1. CH2NH2* dissociation to CH2NH* and H* on NiSi(010) with mixed Ni/Si termination (indexed with b < a < c): harmonic transition-state theory on RPBE//rev-vdW-DF2 log10 k_fwd (s⁻¹) at 200 °C 4.5, log10 k_fwd (s⁻¹) at 300 °C 6.0, log10 k_fwd (s⁻¹) at 400 °C 7.1, 300 °C reverse rate constant per site at unit coverages, log10(k/s⁻¹) 3.6